First-principles data

trisilylamine adsorbed on bare β-Si3N4(0001), coverage 0.67 per nm², reacted: split into Si3NH6 (on N and Si) and 3 × H (on Si), 3 Si-H bonds opened by HSE06-D3//r2SCAN+rVV10 (remark: not checked against measurements; the surface is metastable, as it has a lower form; other products may be lower) => reactive adsorption energy from the gas (negative if exothermic) -8.90 eV